compound	symmetry	method	r2SCAN-calculated ε_inf
orthorhombic PdCs2Se2	Immm	DFT (r2SCAN)	5.88
trigonal Sc2AgKO4	P-3m1	DFT (r2SCAN)	4.44
trigonal Sn2BO3Cl	P321	DFT (r2SCAN)	4.48
CaY2Se4	I-42d	DFT (r2SCAN)	7.85